At the r²SCAN level, Sc4RuTe (P21/m) shows an average Bader charge of Sc of 1.15 e, an average Bader charge of Ru of -2.84 e and an average Bader charge of Te of -1.77 e. According to r2SCAN+rVV10, Na6SnCl8 (Fm-3m) has an average Bader charge of Na of 0.88 e, an average Bader charge of Sn of 1.28 e and an average Bader charge of Cl of -0.82 e. According to r²SCAN, Ca4Ni3C4N (C2/m) has an average Bader charge of Ca of 1.43 e, an average Bader charge of Ni of -0.15 e, an average Bader charge of C of -0.95 e and an average Bader charge of N of -1.45 e. According to r2SCAN+rVV10, PuCl6 (R-3) has an average Bader charge of Pu of 2.24 e and an average Bader charge of Cl of -0.37 e. At the r2SCAN+rVV10 level, Ag3SbCl8 (C222) shows an average Bader charge of Ag of 0.61 e, an average Bader charge of Sb of 2.31 e and an average Bader charge of Cl of -0.52 e. According to r2SCAN+rVV10, Cs2ZnSn3Se8 (P212121) has an average Bader charge of Cs of 0.82 e, an average Bader charge of Zn of 0.79 e, an average Bader charge of Sn of 1.26 e and an average Bader charge of Se of -0.78 e. According to r²SCAN, Bi2Ta3S6 (P63/mcm) has an average Bader charge of Bi of 0.52 e, an average Bader charge of Ta of 1.71 e and an average Bader charge of S of -1.03 e. At the r²SCAN level, Ca2Sc4Sb3O2 (I4/mmm) shows an average Bader charge of Ca of 1.41 e, an average Bader charge of Sc of 1.53 e, an average Bader charge of Sb of -1.98 e and an average Bader charge of O of -1.50 e. At the r2SCAN+U+rVV10 level, Ag5CrBr8 (Cmmm) shows an average Bader charge of Ag of 0.53 e, an average Bader charge of Cr of 1.49 e and an average Bader charge of Br of -0.52 e. At the r2SCAN+U level, Sr4Mn3O10 (Cmce) shows an average Bader charge of Sr of 1.64 e, an average Bader charge of Mn of 1.95 e and an average Bader charge of O of -1.24 e. According to r²SCAN, Ti2Ga2Al (P4/m) has an average Bader charge of Ti of 0.96 e, an average Bader charge of Ga of -1.04 e and an average Bader charge of Al of 0.16 e. At the r2SCAN+rVV10 level, AuTe2Se (C2/m) shows an average Bader charge of Au of -0.33 e, an average Bader charge of Te of 0.35 e and an average Bader charge of Se of -0.37 e. At the r2SCAN+U level, CaMn2(P2O7)2 (P1) shows an average Bader charge of Ca of 1.68 e, an average Bader charge of Mn of 1.95 e, an average Bader charge of P of 3.89 e and an average Bader charge of O of -1.51 e. According to r2SCAN+rVV10, C9H13CuN4S4 (P-1) has an average Bader charge of Cu of 0.83 e, an average Bader charge of C of 0.16 e, an average Bader charge of N of -0.81 e, an average Bader charge of H of 0.06 e and an average Bader charge of S of 0.03 e. At the r2SCAN+rVV10 level, C10H13BrO4S (P-1) shows an average Bader charge of C of 0.18 e, an average Bader charge of H of 0.07 e, an average Bader charge of O of -1.27 e, an average Bader charge of S of 2.54 e and an average Bader charge of Br of -0.12 e. According to r²SCAN, Ga7Al3 (C2/m) has an average Bader charge of Ga of -0.28 e and an average Bader charge of Al of 0.65 e. According to r²SCAN, Mg2TiTaN4 (P2/m) has an average Bader charge of Mg of 1.73 e, an average Bader charge of Ti of 1.97 e, an average Bader charge of Ta of 2.42 e and an average Bader charge of N of -1.96 e. At the r2SCAN+rVV10 level, Pb2CdO2Cl2 (C2/m) shows an average Bader charge of Pb of 1.33 e, an average Bader charge of Cd of 1.23 e, an average Bader charge of O of -1.22 e and an average Bader charge of Cl of -0.72 e. At the r²SCAN level, FeNiAl5 (Amm2) shows an average Bader charge of Fe of -4.65 e, an average Bader charge of Ni of -2.95 e and an average Bader charge of Al of 1.52 e. At the r²SCAN level, Ti4SnSbN2 (P-6m2) shows an average Bader charge of Ti of 1.44 e, an average Bader charge of Sn of -0.91 e, an average Bader charge of Sb of -0.95 e and an average Bader charge of N of -1.95 e. At the r2SCAN+U level, PbCrSbO6 (P-31c) shows an average Bader charge of Pb of 2.22 e, an average Bader charge of Cr of 1.91 e, an average Bader charge of Sb of 3.07 e and an average Bader charge of O of -1.20 e. At the r²SCAN level, LaPd2Sb2 (P4/nmm) shows an average Bader charge of La of 1.62 e, an average Bader charge of Pd of -0.71 e and an average Bader charge of Sb of -0.10 e. According to r2SCAN+U, Ba3CeFe2O8 (P-3m1) has an average Bader charge of Ba of 1.58 e, an average Bader charge of Ce of 2.33 e, an average Bader charge of Fe of 1.75 e and an average Bader charge of O of -1.32 e. According to r²SCAN, Na2Y2SnS6 (C2/m) has an average Bader charge of Na of 0.87 e, an average Bader charge of Y of 2.04 e, an average Bader charge of Sn of 1.71 e and an average Bader charge of S of -1.26 e. According to r2SCAN+rVV10, AcThTe6 (Amm2) has an average Bader charge of Ac of 1.83 e, an average Bader charge of Th of 1.96 e and an average Bader charge of Te of -0.63 e. At the r2SCAN+U level, KPuMo2O8 (P-3m1) shows an average Bader charge of K of 0.89 e, an average Bader charge of Pu of 2.29 e, an average Bader charge of Mo of 2.76 e and an average Bader charge of O of -1.09 e. At the r²SCAN level, Ca2MnRh4P3 (P-4m2) shows an average Bader charge of Ca of 1.40 e, an average Bader charge of Mn of 0.73 e, an average Bader charge of Rh of -0.53 e and an average Bader charge of P of -0.47 e. According to r²SCAN, YMg4Zn2 (P42/mnm) has an average Bader charge of Y of 1.58 e, an average Bader charge of Mg of 1.27 e and an average Bader charge of Zn of -3.17 e. At the r²SCAN level, K2C2 (I41/acd) shows an average Bader charge of K of 0.81 e and an average Bader charge of C of -0.81 e. According to r²SCAN, VCoRh (Cm) has an average Bader charge of V of 1.14 e, an average Bader charge of Co of -0.21 e and an average Bader charge of Rh of -0.93 e. According to r²SCAN, Rb3Na(SeO3)2 (P-3m1) has an average Bader charge of Rb of 0.86 e, an average Bader charge of Na of 0.91 e, an average Bader charge of Se of 1.91 e and an average Bader charge of O of -1.22 e. At the r²SCAN level, Ta2Be17 (R-3m) shows an average Bader charge of Ta of 0.61 e.